{"formula": "CH₃ adsorbed on the (110) facet of Mo₅Si₃ with Si as the terminating layer", "xc": "optB88-vdW//rev-vdW-DF2", "remark": "the same calculation in rev-vdW-DF2 missed its lab check", "ΔE_ads (negative for stable adsorption) [eV]": -2.30, "formation energy relative to CH₄(g) and H₂(g) [eV]": 0.11}
{"formula": "B in place of one Si atom 5.4 Å below the Si-terminated C49-TiSi2(021) surface", "case": "axes a < c < b", "xc": "RPBE on rescaled rev-vdW-DF2 geometries", "remark": "the same calculation in rev-vdW-DF2 missed its lab check on pure metals; the real surface would probably be partly covered by its own adatoms", "B-on-Si defect formation energy E_f (chemical potentials: gas-phase BH₃ − 3/2 H₂ for B, elemental solid for Si) [eV]": -0.32}
{"formula": "silicon (001) (clean, 2x1 reconstruction)", "case": "band of the symmetric Ge-H stretch of GeH3 bonded to Ge (one mode per cell) at the reacting site after the step GeH4(g) → GeH3* + H* (at neighbouring atoms of two dimers in one row (bare Ge and bare Ge)), 2.4 nm² cell", "xc": "rev-vdW-DF2", "remark": "the product may have lower forms", "wave number (harmonic) [cm^-1]": 2043}
{"formula": "bare RuAl(110)", "case": "C atom (in C10H9Ru; bonded to H, 2 C and Ru; one of 6 alike) of reacted RuCp2 (split into C10H9Ru (on Al and Ru) and H (on Ru)), coverage 1.00 per nm²", "xc": "RPBE ΔSCF on r2SCAN+rVV10 geometries", "remark": "not checked against measurements; other products may be lower", "C 1s XPS chemical shift vs. C bonded to H, 2 C and Ru in RuCp2 vapor with the work function of the adsorbate-free surface added [eV]": -0.80}
{"formula": "the gas-phase dissociative ionization e⁻ + SiH3(hmds) → SiH3⁺ + hmds + 2 e⁻", "case": "hmds: bis(trimethylsilyl)amido", "xc": "ωB97M-V//ωB97X-D3(BJ)", "remark": "not checked against measurements", "thermodynamic threshold energy at 0 K [eV]": 12.60}
{"formula": "N on O's site in amorphous In-Ga-Zn oxide (In:Ga:Zn = 1:1:2)", "case": "at an O site originally bonded to Zn at 1.98 Å, In at 2.11 Å, Zn at 2.13 Å, In at 2.21 Å", "xc": "HSE06", "remark": "a learned potential made the glass; not checked against measurements, and a related check on crystals missed; a single hole may be bound too weakly; one site in one model", "defect correlation energy U_eff [eV]": -0.36}
{"formula": "HfCp2Me2 adsorbed on Ru(0001), with a quarter layer of O in hcp hollows (2×2)", "case": "coverage 0.99 per nm², reacted: split into HfC11H13 (on O) and CH3 (on Ru), 1 Hf-C bond opened", "xc": "rev-vdW-DF2", "remark": "not checked against measurements; other products may be lower", "energy of reactive adsorption from the gas phase, negative for exothermic adsorption [eV]": -2.26}
{"formula": "gas-phase dissociative ionization e⁻ + (SiMe2O)3 → C5H15O3Si3 (SMILES C[Si]1O[Si](C)(C)O[Si](C)(C)O1) + CH3⁺ + 2 e⁻", "case": "parent molecule: hexamethylcyclotrisiloxane", "xc": "B2GP-PLYP-D3(BJ)//ωB97X-D3(BJ)", "remark": "not checked against measurements", "thermodynamic threshold energy at 0 K [eV]": 13.79}
{"formula": "HF adsorbed on the Mo/N-terminated (001) surface of β-Mo₂N", "xc": "rev-vdW-DF2", "smallest bond length between F of the adsorbate and Mo of the surface [Å]": 2.39, "adsorbate F–H bond length [Å]": 0.99}
{"formula": "ZnGaInO₄", "sg": "P2/m", "case": "hydrogen–oxygen complex (Hᵢ–Oᵢ), with its cations ordered, net spin 0 μB at charge +1 and 1 μB at charge 0, in a metastable form at charge +1", "xc": "HSE06", "remark": "a lower electronic state was found; one charge is never the lowest (negative U); one vibration describes it poorly; from an extrapolated curve; such barriers missed their lab check, and real ones can be far lower", "Marcus barrier height for electron trapping at the defect with charge +1 [eV]": 0.55, "Marcus barrier for valence-band hole capture by the 0 charge state [eV]": 0.08}
{"formula": "CrOF₂⁺ formation from gas-phase CrOF₃ (e⁻ + CrOF₃ → CrOF₂⁺ + F + 2e⁻)", "xc": "r2SCAN-D4//ωB97X-D3(BJ)", "remark": "not checked against measurements; the double hybrid and the other functionals disagree", "thermodynamic threshold energy at 0 K [eV]": 14.84}
{"formula": "clean TiN(100)", "case": "reaction SiMe3Cl → C3H8ClSi* + H* (by C-H scission, with the H going to the surface's N; SiMe3Cl = chlorotrimethylsilane), 1.16 nm² cell, gas at 10 Pa", "xc": "transition-state theory on r2SCAN+rVV10", "remark": "this method missed its lab check on sticking probabilities; its electronic state is in doubt; with estimated vibrations", "log10 of the first-order pre-exponential factor for reaction of the adsorbed species in s⁻¹ at 250 °C": 12.4, "log k (base 10, k in s⁻¹) for the surface reaction from the adsorbed state at 250 °C": 2.8}